Co2K6O5 (space group P4_2/mnm) / r²SCAN+U / Δa/a (%) per 1% ΔV/V 0.41 / Δc/c0 in percent at a ΔV/V0 of 1% 0.18
Zn2CdMgSe4 (space group I-42m) / r²SCAN+rVV10 and r²SCAN / position of the strongest infrared absorption band 285 cm⁻¹ / intensity of the strongest IR band 385 km/mol / total intensity of the IR-active modes 1575 km/mol / maximum polar LO phonon wavenumber 329 cm⁻¹
Ta2Bi2SrO9 (space group I4/mmm), 1s core orbital of oxygen / HSE06 / binding energy relative to the valence band maximum 526.67 eV
zinc-blende HgTe, p-type conduction / HSE06 + spin-orbit coupling / maximum PF/τ at room temperature 3.8 ×10¹⁰ W/(m K² s) / maximum PF/τ at 600 K 13 ×10¹⁰ W/(m K² s) / maximum PF/τ at 900 K 28 ×10¹⁰ W/(m K² s)
YCuTe2 (space group P3m1), at 300 K / r²SCAN+rVV10 / lattice thermal conductivity (κl) along [100] 4.6 W m⁻¹ K⁻¹ / LTC along the b-axis 4.6 W m⁻¹ K⁻¹ / κL,c 3.4 W m⁻¹ K⁻¹
PdBe5 (space group F-43m) / r2SCAN (remark: without LO-TO splitting) / highest phonon wavenumber at q = 0 (without LO–TO splitting) 872 cm⁻¹
Ag4Sc (space group I4/m) / r2SCAN / energy below which phonons contribute half of the electrical resistivity at 77 K 12 meV
Mg5Si2O8F2 (space group P21/c), holes / HSE06 + spin-orbit coupling / thermopower at 900 K for a doping level of 1e+18 cm⁻³ 794 μV/K / thermopower at 900 K for a doping level of 1e+19 cm⁻³ 595 μV/K / thermopower at 900 K for a doping level of 1e+20 cm⁻³ 397 μV/K / thermopower at 900 K for a doping level of 1e+21 cm⁻³ 199 μV/K
Y3La5O12 (space group I2_12_12_1) / r2SCAN / La rms displacement from equilibrium along a, ⟨u_a²⟩^(1/2), at 298 K 0.069 Å / root mean square displacement (RMSD) of La along the crystallographic b axis at 298 K 0.069 Å / r.m.s. amplitude of thermal vibration of La along the c-axis at T = 298 K 0.070 Å / Y rms displacement from equilibrium along a, ⟨u_a²⟩^(1/2), at 298 K 0.070 Å / root mean square displacement (RMSD) of Y along the crystallographic b axis at 298 K 0.070 Å / r.m.s. amplitude of thermal vibration of Y along the c-axis at T = 298 K 0.068 Å
Co3Fe4(PO4)6 (space group P-1) / r²SCAN+U / computed band gap Eg 1.93 eV
MgAl2Si6O16 (space group P1) / r2SCAN (remark: signs depend on the cell's orientation) / e31 0.11 C/m² / e32 0.06 C/m² / e33 -0.06 C/m² / e34 -0.03 C/m² / e35 -0.01 C/m² / e36 0.04 C/m²
ScSrAsH2 (space group Cmcm), 600 K / r2SCAN / frequency ω at which the normalized cumulative κL of 100 nm grains reaches 50% 94 cm⁻¹ / frequency ω at which the normalized cumulative κL of 100 nm grains reaches 90% 197 cm⁻¹
CdYb2Sb2 (space group Cmc2_1), conduction electrons / HSE06 + spin-orbit coupling / thermopower at room temperature for a doping level of 1e+18 cm⁻³ -15 μV/K / thermopower at room temperature for a doping level of 1e+19 cm⁻³ -18 μV/K / thermopower at room temperature for a doping level of 1e+20 cm⁻³ -30 μV/K
Pd6DyNaO8 (space group Pm-3), 600 K / r2SCAN / κ_lat 5.4 W m⁻¹ K⁻¹ / lattice thermal conductivity without isotope scattering 5.5 W m⁻¹ K⁻¹ / phonon thermal conductivity κph in grains of size 100 nm 4.0 W m⁻¹ K⁻¹ / thermal diffusivity due to phonons 1.7 mm²/s / heat capacity at constant volume (Cv) 3.27 MJ/(m³ K) / heat-capacity-weighted anharmonic phonon linewidth as a percentage of frequency 3.6
RbHSO4 (space group P2_1/c) / r2SCAN / maximum polar LO phonon wavenumber 3021 cm⁻¹
RhLi3H4 (space group Cmcm) / r²SCAN + spin-orbit coupling (remark: The undoped crystal's own electrons and holes change the coefficient by 10 μV/K or more up to 10¹⁹ per cm³ at 600 K and up to 10²⁰ at 900 K, and the second set's often at heavier doping and lower temperature too. Those values, of which some even have their sign reversed, hang on the gap, and on giving electrons and holes the same relaxation time. r2SCAN usually makes a gap too narrow. HSE06 gives these bands a gap of 1.00 eV) / thermopower S (undoped, a direction, 300 K) -120 μV/K / thermopower S (undoped, a direction, 600 K) -32 μV/K / thermopower S (undoped, a direction, 900 K) -13 μV/K / b-axis Seebeck coefficient αb (undoped, T = 300 K) -886 μV/K / b-axis Seebeck coefficient αb (undoped, T = 600 K) -481 μV/K / b-axis Seebeck coefficient αb (undoped, T = 900 K) -353 μV/K